POF [P2_1], +3.6% strain along [001], no Poisson relaxation / rVV10 (remark: doubtful) / electron band mass: 1.63 m_0